Calculated properties

| compound | case | method | remark | result |
|---|---|---|---|---|
| hydroxylated wurtzite ZnO(0001), with 5.6 bridging OH per nm² | reaction OH* + HCOOH → O2CH* + H2O (surface group's replacement), 1.08 nm² cell | HSE06-D3(BJ)//r2SCAN+rVV10 | not checked against measurements; the polar slab has an unscreened field; the product isn't quite the equation's | energy of reaction between isolated reactants and isolated products -1.09 eV; energy change from separated reactants to products still adsorbed on the surface -2.22 eV; desorption energy of the gaseous product 1.13 eV |
| the reaction CH3O* + NH3* → CH3OH* + NH2* on Hf/N-terminated HfN(100) | - | r2SCAN+rVV10//rev-vdW-DF2 | not checked against measurements | reaction energy relative to isolated adsorbed species, without coadsorbate interactions 0.97 eV |
| the reaction H2O* → OH* + H* on Mo(110) precovered with 2.3 (EtCp) per nm² | 1.75 nm² cell | rev-vdW-DF2 | not checked against measurements | reaction energy relative to isolated adsorbed species, without coadsorbate interactions -1.58 eV |
| otherwise uncovered AlAs(110) | reaction CH3* → CH2* + H* (decomposition of an adsorbed fragment; the group's H moves to a surface Al atom that is two bonds from its site, and its C atom bonds to a surface As atom that is bonded to its site) at two bonded surface atoms (Al-CH3 and As-H), slab area 1.36 nm² per cell | RPBE//r2SCAN+rVV10 | not checked against measurements | ΔE<sub>r</sub> 1.34 eV |
| Na<sub>2</sub>Si<sub>2</sub>O<sub>5</sub> in the amorphous state | reaction Na-O + H2 → Na-H + H-O of one molecule with one Na-O bond, one representative site: d(Na–O) = 2.23 Å, attacked Na neighbors 5 O, leaving O neighbors 1 Si + 3 Na, ∠Na–O–X = 97°, 97°, 134° from this bond | r2SCAN on r2SCAN+rVV10 geometries | the same calculation in r2SCAN+rVV10 missed its lab check on reaction energies; a learned potential made the glass; other bonds change too; the search is unsure in glasses with a metal; the attacked bond doesn't fully break | energy of the product minus that of the free molecule plus the empty glass 1.76 eV |
| decomposition of surface-bound SiH<sub>4</sub> to surface-bound SiH<sub>3</sub> and H on Ru(10-15) with 5.9 coadsorbed Si atoms per nm² | cell cross-section 1.35 nm^2 | rev-vdW-DF2 | not checked against measurements; it may split as it lands | reaction energy relative to isolated adsorbed species, without coadsorbate interactions -1.10 eV |
| reaction Ir(EtCp)(cod)* + H* → Ir(cod)* + EtCpH* on Ir(100) | EtCpH: 1-ethylcyclopentadiene, cod: 1,5-cyclooctadiene | rev-vdW-DF2 | this method puts whole depositions too far uphill | reaction energy relative to isolated adsorbed species, without coadsorbate interactions -3.25 eV |
| reaction Ta(N(CH3)2)5* + H* → Ta(N(CH3)2)4* + HN(CH3)2* on N-terminated ε-TaN(10-11) | - | r2SCAN+rVV10//rev-vdW-DF2 | this method puts whole depositions too far uphill | reaction energy relative to isolated adsorbed species, without coadsorbate interactions -1.60 eV |
| Si<sub>3</sub>H<sub>8</sub>* dissociation to SiH<sub>3</sub>SiH<sub>2</sub>* and SiH<sub>3</sub>* on the Si-terminated Mo<sub>3</sub>Si(110) surface at a precoverage of 7.4 Br nm⁻² | cell cross-section 1.35 nm^2 | RPBE//rev-vdW-DF2 | not checked against measurements; it may split as it lands; the layer rearranges into a higher form than its reference, and a lower one may exist; an adsorbed state may be short-lived | reaction energy relative to isolated adsorbed species, without coadsorbate interactions 2.04 eV |
| the reaction MoI2* → MoI* + I* on Si-terminated Mo5Si3(110) | - | rev-vdW-DF2 | this method puts whole depositions too far uphill | reaction energy relative to isolated adsorbed species, without coadsorbate interactions 0.60 eV |
| reaction SiH2I2* → SiHI2* + H* on Si-terminated PtSi(011) (axes b < a < c) precovered with 3.8 CH2CHCH2 per nm² | cell cross-section 1.58 nm^2 | optB88-vdW//rev-vdW-DF2 | not checked against measurements | reaction energy relative to isolated adsorbed species, without coadsorbate interactions -0.80 eV |
| Br-terminated Ge(100)-(2×1) (one Br per dimer atom) | etch step (*Ge)GeBr3 → *GeBr + GeBr2(g) (GeBr2 leaving; once the site has reacted with 2 Br2), supercell cross-section 1.28 nm² | r2SCAN+rVV10 | not checked against measurements; includes the strain of a crowded layer; may include the relief of strain in an etched pit; other bonds change too | E(adsorbed products) − E(reactants), before desorption -0.72 eV |
| diamond(001)-2×1, otherwise covered with H | reaction SiH2(g) → SiH2* (addition to dangling bonds; one Si atom bonds to the bare site) at a bare C atom, adjacent C-H group, surface supercell of 1.01 nm² | r2SCAN+rVV10 | not checked against measurements; a structure isn't fully relaxed | ΔE<sub>rxn</sub> from the separated reactants to the product -3.06 eV |
| reaction Al(C2H5)2(Cp)* → Al(C2H5)(Cp)* + C2H5* on Al-terminated Ni2Al3(10-11) | - | r2SCAN+rVV10//rev-vdW-DF2 | this method puts whole depositions too far uphill; an adsorbate's ring lies on the surface, and has nearly left its metal | reaction energy relative to isolated adsorbed species, without coadsorbate interactions -0.54 eV |
| loss of a C atom from CNH* to the Si/Ti-terminated Ti<sub>5</sub>Si<sub>3</sub>(0001) surface, leaving NH* + C* | - | rev-vdW-DF2 | not checked against measurements; the program warned about an electronic state; an adsorbed atom has sunk below the surface | reaction energy relative to isolated adsorbed species, without coadsorbate interactions -3.31 eV |
| elementary step AlH(CH<sub>3</sub>)<sub>2</sub>Cl* + NiCl* → Al(CH<sub>3</sub>)<sub>2</sub>Cl* + NiHCl* on Al-terminated NiAl(100) | - | r2SCAN+rVV10//rev-vdW-DF2 | this method puts whole depositions too far uphill; a bond is so stretched that an adsorbate may be little more than its pieces | reaction energy relative to isolated adsorbed species, without coadsorbate interactions -0.40 eV |
| methyl-terminated OSG (SiCOH) with Me/Si ≈ 0.33 (Si<sub>30</sub>C<sub>10</sub>O<sub>55</sub>H<sub>30</sub> cell) | reaction Si-CH3 + H2S → Si-SH + CH4 of one molecule with one Si-CH3 bond, scission of one 1.84 Å bond chosen for its low-energy product, with 3 O and 1 C around the attacked silicon and 3 H and 1 Si around the leaving carbon, whose other bonds lie 110°, 111° and 112° from it | r2SCAN+rVV10 | this method missed its lab check on reaction energies; the glass is a bond-switching model | E(reacted glass) + E(gas-phase by-product) − E(pristine glass) − E(gas-phase reactant) -0.68 eV |
| SnO<sub>2</sub> in the amorphous state | reaction Sn-O + HCl → Sn-Cl + H-O of one molecule with one Sn-O bond, attack at the Sn of one SnO5 unit, 1.97 Å bond picked for low final-state energy, leaving O shared by 2 Sn with a bridging angle of 142° | rev-vdW-DF2 on r2SCAN+rVV10 geometries | the same calculation in r2SCAN+rVV10 missed its lab check on reaction energies; a learned potential made the glass; other bonds change too; the search is unsure in glasses with a metal; the molecule falls apart with no barrier; the attacked bond doesn't fully break | energy of the product minus that of the free molecule plus the empty glass -0.05 eV |
| CH<sub>2</sub>C(O)CHC(CH<sub>2</sub>)O(ads) → CH<sub>2</sub>C(O)CHC(CH)O(ads) + H(ads) on the Rh(100) surface | - | rev-vdW-DF2 | not checked against measurements | reaction energy relative to isolated adsorbed species, without coadsorbate interactions 0.24 eV |
| Co(CH<sub>2</sub>CHCH<sub>2</sub>)(CO)<sub>3</sub> + O → Co(CH<sub>2</sub>CHCH)(CO)<sub>3</sub> + OH reaction with all species adsorbed on Co(0001) | - | rev-vdW-DF2 | this method puts whole depositions too far uphill; a ligand is bound by another atom than usual | reaction energy relative to isolated adsorbed species, without coadsorbate interactions -0.11 eV |
| HfSi(210) surface reaction SiBr<sub>3</sub>Cl* → SiBr<sub>2</sub>Cl* + Br* (Si-terminated slab, cell edges b < c < a) | - | rev-vdW-DF2 | not checked against measurements | reaction energy relative to isolated adsorbed species, without coadsorbate interactions -2.41 eV |
| reaction Si2H6* → 2 SiH3* on Si-terminated tetragonal MoSi2(112) precovered with 3.6 (Cp) per nm² | cell cross-section 1.65 nm^2 | RPBE//rev-vdW-DF2 | not checked against measurements; the layer rearranges into a higher form than its reference, and a lower one may exist; the search may have missed a lower arrangement of the layer | reaction energy relative to isolated adsorbed species, without coadsorbate interactions 0.59 eV |
| hexagonal La<sub>2</sub>O<sub>3</sub>(0001) hydroxylated to 10.0 OH/nm² | reaction OH* + H2S → SH* + H2O (surface group's replacement), periodic surface cell, 1.20 nm² | HSE06-D3(BJ)//r2SCAN+rVV10 | not checked against measurements; the product isn't quite the equation's | energy of reaction between isolated reactants and isolated products -0.51 eV; energy change from separated reactants to products still adsorbed on the surface -0.83 eV; desorption energy of the gaseous product 0.32 eV |
| bare amorphous InGaZnO4 | etch step (*Br)(*OH)GaBr2 → the surface without it + GaBr3(g) (GaBr3 leaving; once the site has reacted with 3 HBr), at the Ga that starts bonded to O at 1.93, Br at 2.28, Br at 2.28 and Br at 2.39 Å, whose 1.93 Å bond breaks, 1.16 nm² cell | HSE06-D3(BJ)//r2SCAN+rVV10 | not checked against measurements; one patch of a glass that a learned potential made | rxn energy (to sep. products) 2.44 eV; desorption energy of the gas-phase product 2.43 eV |
| the reaction Si3H8* → SiH3SiH2* + SiH3* on Ni-terminated δ-Ni2Si(100) (axes b < a < c) precovered with 5.7 Cl per nm² | 1.05 nm² cell | optB88-vdW//rev-vdW-DF2 | not checked against measurements; an adsorbed state may be short-lived; it may split as it lands; the layer rearranges into a higher form than its reference, and a lower one may exist; an adsorbate has partly split | reaction energy relative to isolated adsorbed species, without coadsorbate interactions -1.34 eV |
| Al–I scission step Al(CH<sub>3</sub>CH(CH<sub>2</sub>)CH<sub>3</sub>)2I* → Al(CH<sub>3</sub>CH(CH<sub>2</sub>)CH<sub>3</sub>)2* + I* on the Al/Cu termination of η2-CuAl(001) (axes b < c < a) | - | optB88-vdW//rev-vdW-DF2 | this method puts whole depositions too far uphill | reaction energy relative to isolated adsorbed species, without coadsorbate interactions -0.01 eV |
| the reaction SiF3* → SiF2* + F* on Co/Si-terminated CoSi2(110) | - | rev-vdW-DF2 | not checked against measurements | reaction energy relative to isolated adsorbed species, without coadsorbate interactions 0.40 eV |
| surface reaction SiCl<sub>2</sub>N(CH<sub>3</sub>)<sub>2</sub>(a) → N(CH<sub>3</sub>)<sub>2</sub>(a) + SiCl<sub>2</sub>(a) on (Sc,Si)-terminated ScSi(010) in the c < a < b axis convention | - | RPBE//rev-vdW-DF2 | not checked against measurements | reaction energy relative to isolated adsorbed species, without coadsorbate interactions -0.23 eV |
| amorphous WO3 | reaction W-O + HCl → W-Cl + H-O of one molecule with one W-O bond, at one 1.76 Å bond picked for a low product, with the attacked W bonded to 5 O, and the leaving O to 2 W at an angle of 126° to the bond | r2SCAN+rVV10 | this method missed its lab check on reaction energies; a learned potential made the glass; its cells are open ones, with large voids; the search is unsure in glasses with a metal; the molecule splits at another bond first | energy of the product minus that of the free molecule plus the empty glass -1.27 eV |
| hydrogenated amorphous silicon carbide (SiC:H) with 42% H (modelled as Si40C44H60) | reaction Si-H + HBr → Si-Br + H2 of one molecule with one Si-H bond, at one 1.48 Å bond picked as typical, with the attacked Si bonded to 1 H, 1 C and 2 Si, and the leaving H to 1 Si | PBE0-D3(BJ) on r2SCAN+rVV10 geometries | the same calculation in r2SCAN+rVV10 missed its lab check on reaction energies; the glass is a bond-switching model; includes a lasting rearrangement of the glass | E(reacted glass) + E(gas-phase by-product) − E(pristine glass) − E(gas-phase reactant) -0.09 eV |
| N(CH<sub>3</sub>)<sub>2</sub>* → CH<sub>3</sub>N* + CH<sub>3</sub>* step on Al-terminated D0₂₃ ZrAl<sub>3</sub>(110) | - | RPBE//rev-vdW-DF2 | not checked against measurements | reaction energy relative to isolated adsorbed species, without coadsorbate interactions -0.07 eV |
| otherwise clean InP(111)A-2×2 | reaction CH3* + H* → CH4(g) (recombinative desorption) at two bonded surface atoms (In-CH3 and P-H), periodic surface cell, 1.80 nm² | HSE06-D3(BJ)//r2SCAN+rVV10 | not checked against measurements | net reaction energy to the desorbed, separated products -0.25 eV; E<sub>rxn</sub>, adsorbed final state, no desorption -0.42 eV; desorption energy of the gaseous product 0.17 eV |